Crystal	System	Functional	Remark	Result
Cl–Si(100)(2×1) with one Si–Cl bond per dimer atom	N atom (in C4H11N; bonded to 2 H and C, and to Si of the surface; donating 2 H bonds to Cl) of reacted tBuNH2 (bonded to the surface, from which Cl came loose), coverage 0.85 per nm²	r²SCAN on r²SCAN+rVV10 geometries	other products may be lower	initial-state Bader charge of N (no core hole) -1.44 e; QTAIM charge of N in the presence of the core hole, including the hole's charge -1.40 e; ΔN_Bader of the adsorbate (core-hole state minus ground state, overestimates charge transfer) 0.26
hafnon (hafnium(IV) silicate)	F–H defect pair (F_O–H_i), charge -1, spin 1/2, about C1 symmetry, nucleus: O with 1 Si at 1.67 Å and 2 Hf at 2.09 to 2.14 Å, 4.73 Å from the atom with the most spin	HSE06	this charge is never the stable one	site-projected net spin of p character (PAW sphere) 0.003 electrons
reaction Al(N(CH3)2)2(EtCp)* → Al(N(CH3)2)2* + (EtCp)* on Al/Ru-terminated RuAl(110)	-	harmonic transition-state theory on RPBE//rev-vdW-DF2	an adsorbate's ring lies on the surface, and has nearly left its metal	log10 k_fwd (s⁻¹) at 200 °C 6.6; log10 k_fwd (s⁻¹) at 300 °C 7.9; log10 k_fwd (s⁻¹) at 400 °C 8.8
amorphous In-Ga oxide (In:Ga = 1:1)	random atom, defect-free	r²SCAN ΔSCF	not checked against measurements; a learned potential made the glass	average Ga 2p binding energy shift of 16 sites with respect to the Ga average in the defect-free film -0.04 eV; lowest Ga 2p core-level shift among 16 sites, relative to the mean Ga 2p binding energy of the defect-free film -0.40 eV; Ga 2p binding energy minus its mean over Ga atoms in the defect-free film, highest of 16 sites 0.30 eV; 1-sigma scatter of the gallium 2p core-electron binding energy shift (ΔCEBE) across 16 sites 0.22 eV; mean Ga 2p binding energy of the 9 sites bound to 4 O minus that of all Ga atoms in the defect-free film 0.05 eV; mean Ga 2p binding energy of the 6 sites bound to 5 O minus that of all Ga atoms in the defect-free film -0.14 eV